DFT results

Task: estimate the DFT (r2SCAN) result for MgZr₄SnC₂ (space group P6̄m2, hexagonal).
Answer: mean Bader effective charge Q_B of Zr 1.38 e and mean Bader effective charge Q_B of Sn -0.98 e

Task: estimate the DFT (r2SCAN) result for Sc₂IrPt (space group P4/mmm, tetragonal).
Answer: mean Bader effective charge Q_B of Sc 1.66 e, mean Bader effective charge Q_B of Ir -1.72 e and mean Bader effective charge Q_B of Pt -1.60 e